DFT results

SrGa6Al2 (space group P4/mmm, tetragonal) | r2SCAN+rVV10 | magnetic moment 0.0 μB/atom
LiPdAlSi (space group F-43m, cubic) | DFT (PBE) | magnetic moment 0.0 μB/atom